At the MACE-MPA-0 (machine-learned potential) level, AgAuCu₂Sn₂ intermetallic (#107) (1/1 SL) shows a Voigt–Reuss–Hill shear modulus of 17.43 GPa, a Young's modulus (Voigt–Reuss–Hill average) of 48.36 GPa, an ω_max(Γ) of the simulation cell of 159.2 cm^-1, a Poisson's ratio (Hill) of 0.387, a polycrystalline longitudinal sound velocity of 3.106 km s⁻¹ and a polycrystalline shear wave velocity of 1.332 km s⁻¹. At the PBE+D3(BJ) level, a freestanding sheet of WSeTe shows a ΔHf of -0.17 eV atom⁻¹. At the MACE-MPA-0 (machine-learned potential) level, YHO₂ (#11) shows a ΔHf of -2.80 eV atom⁻¹. According to PET-MAD-S 1.6+D3(BJ) (machine-learned potential), CdHgZn2S4 (P3m1) (1 + 1 superlattice) has a stiffness matrix element C44 of 16.49 GPa. At the DFT (LDA) level, HfSiC₂ (#186) (remark: doubtful: it includes the strain energy of another functional's geometry) shows a ΔHf of -0.03 eV atom⁻¹. According to DFT (PBEsol), Ca₂Mg₂As₂IBr (#25) (1/1 SL) has a ΔHf of -0.97 eV atom⁻¹. At the WC level, Ba₂AsPBr₂ (#1) (1/1 SL) shows a calculated band gap Eg of 0.00 eV. According to PBE0@PBE, a freestanding sheet of gallium monotelluride (parallel bilayer, Te-on-Te stacking) has an IP of 5.72 eV. At the DFT (PBEsol) level, GaSbAl₂N₂As₂ (#156) (1/1 SL) shows a D_calc of 4.733 g/cm³, a mean nearest-neighbour distance of 2.114 angstrom, a unit cell dimension a of 3.822 angstrom, a length of lattice vector c of 11.74 angstrom, a mean separation ⟨d⟩ between gallium and its 3 closest neighbors of 2.254 angstrom and a mean separation ⟨d⟩ between antimony and its 3 closest neighbors of 2.246 angstrom. According to RPBE, VSnS4 (P-3m1) has a DOS near EF (about ±0.4 eV) of 0.397 states/eV per atom, a spin polarisation of the electronic states near the Fermi level of 80.05 % and a maximum atom-resolved spin moment of 1.059 Bohr magnetons. According to MACE-MPA-0 (machine-learned potential), MgCd3Se2S2 (P-42m) (2 + 2 superlattice) has an incompressibility of 45 GPa. At the r2SCAN+rVV10 level, a freestanding sheet of molybdenum(IV) telluride (180°-twisted bilayer, Te-on-Mo stacking) shows a unit cell dimension a of 3.544 angstrom, a mean nearest-neighbour distance of 2.723 angstrom, an out-of-plane distance between the outermost atoms of 10.72 angstrom and a centre-to-centre interlayer spacing of 7.127 angstrom. At the r2SCAN+D3(BJ) level, KNaLi2Cl2I2 (R3m) (1 + 1 superlattice) shows an orientationally averaged effective hole mass (harmonic average) of 0.843 m_0. According to DFT (PBE), lanthanum yttriate (#164) (2/2 SL) has an average ε∞ of 4.635. At the DFT (LDA) level, a sheet of NiBr2 shows a maximum atom-resolved spin moment of 1.340 Bohr magnetons. According to DFT (PBEsol), hafnium titanium nitride (HfTiN) (#65) (1/1 SL) has a calculated band gap Eg of 0.00 eV. According to DFT (r2SCAN), HfTiSiGe (Pm) has a V/N of 16.4 Å³/atom. According to revPBE, a freestanding sheet of tungsten(IV) sulfide has an IP of 5.58 eV. According to DFT (PBE), Ir₂Cu₃Ni₃ intermetallic (#10) (3/3 SL) has a DOS near EF (about ±0.4 eV) of 1.150 states/eV per atom, a spin polarisation of the electronic states near the Fermi level of -26.28 % and a maximum atom-resolved spin moment of 0.653 Bohr magnetons. At the SevenNet-l3i5 (machine-learned potential) level, MnFe₃Ni₃Co intermetallic (#25) (2/2 SL) shows a V/N of 11.2 Å³/atom. According to PBE+D3(BJ), a freestanding sheet of platinum disulphide (parallel bilayer, S-on-S stacking) has an IP of 6.01 eV. According to LAK, gallium aluminum antimonide (GaAlSb₂) (#160) (remark: doubtful: it includes the strain energy of another functional's geometry) has a ΔHf of -0.27 eV atom⁻¹. At the DFT (r2SCAN) level, SnPbCSi (#6) (4/4 SL) shows a mean separation ⟨d⟩ between tin and its 4 closest neighbors of 2.420 angstrom and a mean separation ⟨d⟩ between lead and its 4 closest neighbors of 2.497 angstrom. At the PBE+D3(BJ) level, a freestanding sheet of tin zinc telluride (SnZnTe₂) (bilayer, 180° twist, Te above a hollow site) (remark: doubtful) shows a CBM depth below vacuum of 5.36 eV.